DFT (r2SCAN) run on scandium titanium zinc carbide (ScTi₂ZnC) in P4/mmm, tetragonal finished: orbital-resolved DOS at EF for Sc 3d (eV⁻¹ per Sc atom) = 0.41, orbital-resolved DOS at EF for Ti 3d (eV⁻¹ per Ti atom) = 0.84, orbital-resolved DOS at EF for Zn 3d (eV⁻¹ per Zn atom) = 0.018, orbital-resolved DOS at EF for C 2p (eV⁻¹ per C atom) = 0.055
DFT (r2SCAN) run on lithium europium silicide (LiEu₂Si₃) in C2/m, monoclinic finished: orbital-resolved DOS at EF for Eu 5d (eV⁻¹ per Eu atom) = 0.38, orbital-resolved DOS at EF for Eu 4f (eV⁻¹ per Eu atom) = 0.88, orbital-resolved DOS at EF for Si 3p (eV⁻¹ per Si atom) = 0.20